{"formula": "monoclinic ZnCd7S4Se3Te", "sg": "Pm, No. 6", "xc": "DFT-PBEsol", "remark": "doubtful: it includes the strain energy of another functional's geometry", "mixing energy relative to Cd8S4Se3Te and Zn8S4Se3Te in the Pm structure [meV atom⁻¹]": -2.765}